r²SCAN predicts that monoclinic TaW3 [P2/m] has a ρ of 18.65 g/cc, an avg. NN distance r_NN of 2.759 angstrom, a unit cell dimension a of 2.771 angstrom, a length of lattice vector b of 4.515 angstrom, a unit cell dimension c of 5.296 angstrom and a lattice angle β of the conventional cell of 100.2 degrees.

HSE predicts that tetragonal RhNiAl2 [P4/mmm] has a density of states within about 0.2 eV of the Fermi energy of 0.291 states/eV per atom and a mean magnitude of the group velocity on the Fermi surface of 6.063 10⁵ m/s.